WIr2Ga (110) (P4/mmm), t_film = 10.0 Å by r2SCAN+SOC (remark: doubtful: it includes the strain energy of another functional's geometry) -> surface energy σ 2.62 J m-2
Mo2GaB (11-20) (P6_3/mmc), t_film = 4.6 Å by GGA-PBEsol (remark: doubtful: the cell isn't fully relaxed) -> surface energy σ 2.94 J m-2
RhPd (11-20) (P3m1), t_film = 8.1 Å by PET-OMat-S (machine-learned potential) -> surface energy σ 1.85 J m-2
Fe4Pt2Pd3 (100) (C2/m), t_film = 4.0 Å by PET-OMat-S (machine-learned potential) -> surface energy σ 1.95 J m-2